Calculated properties

We ran rev-vdW-DF2 on the band of the rock of CH2 bonded to C and O (mixed with the bend of OH bonded to C and Hf; skeletal bend at OH bonded to C and Hf; the 3rd highest in wavenumber of 3 such; one mode per cell) at the reacting site after the step O-HfCl3* + glycol → O-HfCl2(OCH2CH2OH)* + HCl (earlier: HfCl4 binds at O-H and loses Cl as HCl) on α-cristobalite SiO2(101) with 4.9 single silanols per nm² (1.6 nm² cell) (remark: such values missed their lab check in r2SCAN+rVV10; the product may have lower forms) and found that its ω_harm is 568 cm^-1.